Calculated properties

Q: What does DFT-r2SCAN give for Ba1 Ca1 O3 Pt1 (#12) (remark: without LO-TO splitting)?
A: The highest-frequency Γ mode without LO–TO splitting is 646 cm-1.

Q: What does DFT-r2SCAN give for Ba2 Cu1 O6 Os1 (#139) (remark: without LO-TO splitting)?
A: The highest-frequency Γ mode without LO–TO splitting is 680 cm-1.

Task: estimate the DFT-r2SCAN result for Ba2 O3 Pt1 (#71) (remark: has imaginary modes; without LO-TO splitting).
Answer: highest-frequency Γ mode without LO–TO splitting 534 cm-1

Q: What does DFT-r2SCAN give for Ga4 La2 O9 (#55) (remark: has imaginary modes; without LO-TO splitting)?
A: The highest-frequency Γ mode without LO–TO splitting is 894 cm-1.

Task: estimate the DFT-r2SCAN result for MgB2C2 (Cmce) (remark: without LO-TO splitting).
Answer: highest-frequency Γ mode without LO–TO splitting 1228 cm-1

Q: What does r2SCAN+U give for Mg1 Ni2 O4 (#88) (remark: without LO-TO splitting)?
A: The highest-frequency Γ mode without LO–TO splitting is 672 cm-1.

Task: estimate the DFT-r2SCAN result for C15 LaRu2 (Fd-3m) (remark: has imaginary modes; without LO-TO splitting).
Answer: highest-frequency Γ mode without LO–TO splitting 226 cm-1

Task: estimate the DFT-r2SCAN result for B1 Cl6 Sc4 (#55) (remark: without LO-TO splitting).
Answer: highest-frequency Γ mode without LO–TO splitting 556 cm-1